{"compound": "YRhAl4Ge2", "space_group": "R-3m, rhombohedral", "system": "neutral Rh antisite on the Ge site, 32-atom host supercell, chemical potentials taken from the elemental phases", "method": "LDA", "remark": "doubtful: it includes the strain energy of another functional's geometry", "formation energy [eV]": 0.41}
{"compound": "Ir3B2", "space_group": "Fdd2, orthorhombic", "system": "neutral Ir antisite on the B site, 30-atom supercell, Ir-rich conditions", "method": "HSE06", "remark": "doubtful: it includes the strain energy of another functional's geometry", "formation energy [eV]": 4.22}